GW (G0W0 from r²SCAN) run on MgSiO3 (R32) finished: calculated E_gap = 8.3 eV [measured: MgSiO3 (enstatite, Pbca): band gap 8.8 eV (300 K, normal-incidence specular reflectance)]
r²SCAN+rVV10 run on SbSeCl (C2/m), +3% biaxial strain in the (100) plane finished: atomic volume = 28 Å3/atom
PET-MAD-S 1.6 (machine-learned potential) run on MgVGe (P4/nmm, no. 129), 4 GPa finished: frequency of the lowest Γ-point optical mode (negative values denote imaginary frequencies) = 134.9 cm-1
HISS run on VFeSb (P63/mmc, no. 194) (remark: doubtful) finished: net magnetization = 1.3 μB/atom